DFT results

ωB97M(2)//PBE0-D3(BJ) run on the gas-phase reaction SiMe2(OMe)2 + H2O → SiMe(OH)(OMe)2 + CH4 (remark: not checked against measurements; the barrier from the reactants' complex may be much higher) finished: one-step enthalpic barrier at 298 K, measured from the isolated reactants = 178.2 kJ mol⁻¹
DFT-r2SCAN run on substitutional copper on an tungsten site in a-Ni₅₅W₄₅, averaged over the different sites (remark: a learned potential made the glass) finished: QB(Cu) = -0.21 e, volume of the Bader basin of Cu = 11.9 Å^3, local magnetic moment of Cu = 0.0 μ_B, nearest-neighbor distance of Cu = 2.42 Å
rev-vdW-DF2 run on RuO₃* → RuO₂* + O* on Ru(0001) precovered with 5.9 N/nm², supercell area of 1.02 nm² finished: r(Ru···O) of the scissile bond in the transition structure = 2.33 Å, ν‡ (magnitude of the imaginary frequency, fixed slab) = 214 cm⁻¹, net adsorbate charge at the transition state from Bader analysis = -0.95 e, ZPE correction to Ea,fwd = -0.02 eV
ωB97M-V//ωB97X-D3(BJ) run on gas-phase dissociative electron attachment e⁻ + AlMe2(OPh) → AlMe2 + OPh⁻ (remark: not checked against measurements) finished: thermodynamic energy threshold E_thr at 0 K = 2.24 eV
r2SCAN+rVV10 run on gadolinium-doped wurtzite Al₀.₆₇Sc₀.₃₃N (12.5% of cation sites), stress-free, single Al₂₆Sc₁₆Gd₆N₄₈ special quasirandom structure, collective polarization reversal through the hexagonal-BN-like intermediate (remark: this method missed its lab check; real films switch at far lower fields) finished: intrinsic coercive field from the maximum slope of the switching path, forward = 14.2 MV/cm, theoretical intrinsic coercivity from the steepest slope of the polarization-reversal path, backward = 13.6 MV/cm
LAK on r2SCAN geometries run on a-InGaZnO₄ (cooling rate 270 K/ps), O atom (bonded to 2 In and 1 Zn; 2.90 Å from the defect) (the higher in coupling of 2 such) at an O vacancy (charge 0; the missing O was bonded to 1 In, 2 Ga and 1 Zn; nearest metals In at 1.2 Å, Ga at 1.7 Å, Ga at 2.3 Å, Zn at 2.6 Å and In at 3.6 Å) (remark: such values missed their lab check; a learned potential made the glass) finished: ¹⁷O C_Q = 5.80 MHz
B3LYP-D4/C-PCM with no outer waters run on [Ti(C₂O₄)(OH)₂(H₂O)₂](aq), distorted octahedral, singlet, ligand bound by 2 carboxyl O; ligand, in any protonation state: oxalate finished: smallest bond length r(Ti–O) to a ligand carboxyl group = 1.983 Å, max r(Ti–O) for bound carboxyl O = 2.025 Å, Ti–OOH distance = 1.804 Å, shortest Ti–Ow bond distance = 2.121 Å, longest Ti–OH2 bond length = 2.205 Å
DD-r2SCAN run on CuAu-I ordered In₀.₅Ga₀.₅As (P-4m2), v_Ga–Si_In, ordered phase of the alloy, minimum-energy defect configuration at each q (remark: not checked against measurements) finished: relaxation volume of the defect with charge 0 = -25.7 Å^3, rate of change of formation energy with (001) in-plane biaxial tensile strain at charge 0 = 63 meV/%, strain coefficient of the formation energy (tension positive) for uniaxial loading along [100] of the tetragonal cell with free lateral relaxation, most negative or least positive over orientations, charge 0 = 24 meV/%, max ∂E_form/∂ε for uniaxial stress along tetragonal [100], tension positive, maximum taken over orientations, charge state q = 0 = 37 meV/%